Simulation summary

| formula | symmetry | case | method | theoretical band-gap energy [eV] | measured |
|---|---|---|---|---|---|
| B2NP | Pmc21 | (100) in-plane biaxial strain of -1.2% | DD-r2SCANH | 1.7 | - |
| InAl2PSb2 | Imm2 | - | DD-PBE0 | 1.4 | - |
| AlB2-type TiB2 | - | (10-10) in-plane biaxial strain of +1.2% | HSEsol | 0.0 | unstrained TiB2 (P6/mmm): band gap = 0 eV (a metal, no gap) |
| KNaZn2P2 | P-3m1 | - | MN15-L | 1.4 | - |
| RbHS | P21/m | - | HSE | 4.2 | - |
| RbKCa2As2 | P4mm | - | TPSSh | 1.9 | - |
| PbZn4S2Se3 | R3m | lattice parameters set to HgZn4S2Se3 values | HSE | 1.8 | - |
| CaAu2Al | R-3m | - | MN12-L | 0.0 | - |
| Ba3OS2 | P-3m1 | - | LDA | 1.9 | - |
| wurtzite BeO | - | -1% uniaxial deformation along [11-20] | HSE | 9.6 | unstrained BeO (P63mc): band gap = 10.4 eV |
| Sr2SSe | P4/mmm | (110)-plane biaxial strain: -2.25%, cell clamped out of plane | GGA-PBEsol | 2.0 | - |
| ScZrRhCu | F-43m | (001)-plane biaxial strain: +2.25%, cell clamped out of plane | HISS | 0.0 | - |
| Pb2Sn3HgTe6 | Cm | - | r²SCAN | 0.0 | - |
| RhAsSe | P213 | pressurized to 20 GPa | GGA-PBEsol | 1.0 | - |
| Sr3CaAu | Pm-3m | - | WC+SOC | 0.0 | - |
| AlSeCl | P3m1 | - | B3LYP | 5.0 | - |